Simulation summary

Compound, Symmetry, Method, Remark, Energy of mixing from PbSn3Se4 and PbSn3S4 in the Cmmm structure [meV/atom]
PbSn3SeS3, No. 38, GGA-PBEsol, doubtful: the cell and its end members may not have kept one structure, 5.966
PbSn3Se2S2, Cmmm, HISS+SOC, doubtful: the cell and its end members may not have kept one structure, 16.84